| compound | symmetry | system | theory | remark | result |
|---|---|---|---|---|---|
| Pt2Si3 | P63/mmc | neutral Pt vacancy, 30-atom cell | DFT (PBE) | - | DOS within ~0.4 eV of E_F 0.263 states/eV per atom |
| ordered Ge₀.₄Sn₀.₆ | C2/m, monoclinic | neutral Ge-on-Sn antisite (next to 3 Ge and 1 Sn), 30 atoms per supercell | revPBE+D3(BJ) | - | DOS within ~0.4 eV of E_F 0.085 states/eV per atom |
| TaHfSi₂ | P4/mmm, tetragonal | neutral Hf-on-Ta antisite, 32 atoms per supercell | r2SCAN meta-GGA | - | DOS within ~0.4 eV of E_F 0.445 states/eV per atom |
| Ga₃Ti₂Hf₃ | P6₃/mcm, hexagonal | neutral Hf-on-Ti antisite, 32 atoms per supercell | DFT (PBEsol) | - | DOS within ~0.4 eV of E_F 0.847 states/eV per atom; degree of spin polarisation around E_F -4.42 % |
| HfWO4 | P4/mmm | La substituting for Hf, 1 in 4 | DFT (PBEsol) | - | DOS within ~0.4 eV of E_F 0.514 states/eV per atom |
| AuCo₃Th₂ | P6̄m2, hexagonal | - | DFT (PBEsol) | - | DOS within ~0.4 eV of E_F 1.143 states/eV per atom; degree of spin polarisation around E_F -2.35 %; largest local magnetic moment (spin contribution) 0.788 Bohr magnetons |
| VSnS4 | P2/m | - | DFT-LDA | not the ground state | DOS within ~0.4 eV of E_F 0.540 states/eV per atom; largest local magnetic moment (spin contribution) 0.653 Bohr magnetons |
| Zr₃Hf₃CN₅ | P2/m, monoclinic | neutral Hf-on-Zr antisite (next to 6 N), 24 atoms per supercell | DFT (PBEsol) | - | DOS within ~0.4 eV of E_F 0.286 states/eV per atom |
| full-Heusler Pd₂LiGe | - | Al substitutional on Ge, doped with 12.5% aluminum | r2SCAN meta-GGA | - | DOS within ~0.4 eV of E_F 0.435 states/eV per atom |
| MoW₂NbS₈ | P3m1, trigonal | - | r²SCAN+D3(BJ) | - | DOS within ~0.4 eV of E_F 0.195 states/eV per atom |
| CrWCN | Pmm2 | V substituting for Cr, 25% V | DFT (PBEsol) | - | DOS within ~0.4 eV of E_F 0.350 states/eV per atom |
| SrCu2Sb2 | Cmme | Ag substituting for Cu (5-fold site), 1 in 12 | DFT (PBE) | - | DOS within ~0.4 eV of E_F 0.282 states/eV per atom |
| Zn₃Rb₂GeAs₄ | C222, orthorhombic | S substitutional on As, doped with 25% sulfur | r2SCAN meta-GGA | - | DOS within ~0.4 eV of E_F 0.147 states/eV per atom |
| Sn₂Ge₃Si₇ | P3m1, trigonal | neutral Ge vacancy (site 2 of 3), 36 atoms per supercell | DFT (PBEsol) | - | DOS within ~0.4 eV of E_F 0.213 states/eV per atom |
| Pt₂TiSe₆ | P3̄m1, trigonal | neutral Ti vacancy, 36 atoms per supercell | PBE+D3(BJ) | - | DOS within ~0.4 eV of E_F 0.298 states/eV per atom |
| osmium | P6₃/mmc, hexagonal | - | DFT (PBEsol) | - | DOS within ~0.4 eV of E_F 0.605 states/eV per atom; Drude plasma energy ħω_p averaged over directions 8.556 eV; Drude ħω_p (ab-plane component) 8.056 eV; intraband plasma frequency ω_p (E ∥ c) 9.478 eV; direction-averaged ρλ 5.510 10⁻¹⁶ Ω m²; bulk resistivity × MFP, basal plane 6.395 10⁻¹⁶ Ω m² |